{"compound": "Au", "space_group": "Fm-3m", "system": "K migration by the vacancy mechanism, on Au's site, paired with a vacancy of Au", "method": "optB86b-vdW on r2SCAN geometries", "remark": "the same calculation in r2SCAN missed its lab check on differences between solutes", "activation energy of diffusion with equilibrium vacancies [eV]": 0.77, "activation energy of diffusion at a fixed vacancy concentration [eV]": 0.16}